Calculated properties

Lu3B5O12 (Pmna), Ge on B's site, site 4h at 0 0.46 0.15; HSE06 hybrid DFT; (1+/1-) charge transition level above the VBM 5.10 eV; (1+/1-) charge transition level below the CBM 2.07 eV